Computed values

Within PBEsol, Li4Fe3NiO8 [R-3m, #166] is found to have a volume of 8.1 Å³ per atom.
Cu2AlGaO4 [P-31m, #162] was studied in PBEsol (remark: doubtful), where its hole mass (harmonic mean over directions) equals 4.029 m_e.